Nb on Ir's site in amorphous Ir45Ta55, mean over sites
functional: RPBE on r2SCAN geometries
remark: not checked against measurements; a learned potential made the glass; some hops end in hardly any well; only 1 site gave a value; sites were chosen for an easy hop of the host's atom
energy barrier for hopping into an adjacent Ir vacancy: 0.18 eV